At the DFT (PBEsol) level, ordered In₀.₅Ga₀.₅N (space group I-42d, #122) ((001) biaxial strain, ε = -1%) shows an energy relative to the unstrained cell of 1.608 meV/atom and a mean in-plane stress, positive in tension of -1.911 GPa.